{"compound": "C1 Sc4 Sn2", "space_group": "I4/mmm", "system": "N incorporated on the C sublattice, 1 in 5", "method": "vdW-DF2", "remark": "doubtful: it includes the strain energy of another functional's geometry", "ΔE_sub [eV]": -1.76}
{"compound": "Ag1 Al2 Au1 O4 (112̄0) surface", "space_group": "P6̄m2", "system": "7.2 Å film", "method": "HSE12s", "computed band-gap energy [eV]": 1.65}
{"compound": "In4GaAlSb6", "space_group": "Pmm2", "system": "Mg substituting for In (site 2 of 4), 1 in 8", "method": "PBEsol", "remark": "doubtful", "ΔE_sub [eV]": -0.55}
{"compound": "Ca2Ir2GaSi", "space_group": "P4mm", "method": "AM05", "density of states within about 0.4 eV of the Fermi energy [states/eV per atom]": 0.418}